crystal, symmetry, case, method, remark, quadrupole coupling eQVzz/h of ¹¹B [MHz], net spin on the atom (in its Voronoi cell) [electrons]
BN, F-43m, "C on N's site next to Si on B's site, charge +1, spin 1/2, about C3v symmetry, nucleus: B with 3 N at 1.56 to 1.58 Å and 1 C at 1.57 Å, 1.57 Å from the atom with the most spin, mean of 3 alike", r2SCAN on HSE06 geometries, probably depends on the cell's size, -1.13, 0.005